Simulation summary

compound & case & functional & Hirshfeld charge of the molybdenum atom [e] & lowest Cl Hirshfeld atomic charge [e] & highest Hirshfeld charge on any Cl atom [e] & Hirshfeld charge on the pyridine ligand [e] & Hirshfeld spin population on the Mo atom & lowest Hirshfeld atomic spin density among the Cl atoms \\
\hline
gaseous MoCl5(py)⁻ & triplet, anion of: pentachloro(pyridine)molybdenum & ωB97X-D3(BJ) & 0.52 & -0.37 & -0.26 & 0.04 & 1.64 & 0.04 \\